Simulation summary

Formula & Space group & System & Method & Remark & Result \\
\hline
TiMg2Sc2 & I4/mmm & - & DFT-r2SCAN & - & crystal density 2.77 g/cm³; formation energy ΔE_cp relative to the most competing phases 14 meV atom⁻¹; crystal binding energy relative to isolated atoms 3.25 eV atom⁻¹; DOS(E_F) 0.47 per eV per atom \\
beta-tantalum oxide nitride & - & gap: HSE06, wavelength: 450, thickness: 500 & an independent-particle absorption spectrum (r2SCAN+rVV10, shifted to HSE06's gap) & - & calculated blueshift of the optical absorption onset from the electronic band gap 0.32 eV; n at 450 nm 2.94; Δn at 450 nm 0.303 \\
Ti4ScN4 & I4/m & double counting: following, bands: r2scan, kelvin: 600, wavelength: 633 & r2SCAN+DMFT at 600 K with no U on the anions, paramagnetic, from the conductivity under 0.5 eV & - & plasma energy from the DMFT conductivity integrated up to 0.5 eV 4.37 eV \\
AlY2Ge3 & Pnma & - & anisotropic Eliashberg theory in r2SCAN & - & r2SCAN superconducting critical temperature from the anisotropic Eliashberg equations with any spin–orbit coupling (SOC) correction applied 4.3 K \\
Heusler Pd2MnGe & Fm-3m & - & r2SCAN, for the best-conducting or the mean polarisation & above a zero of ε1 at 2.32 eV that is too damped to count & first plasmon energy E_p (best-conducting or mean polarisation) 13.33 eV \\
SnZn2Se4 & I-42m & - & r2SCAN+rVV10 & - & incompressibility 40 GPa \\
Ga2GeO5 & P-1 & - & DFT-r2SCAN & - & net magnetic moment μ 0.0 μB per atom \\
Hf2ZnN & P63/mmc & (0001) surface & DFT-r2SCAN & - & specific surface energy 1.9 J m-2 \\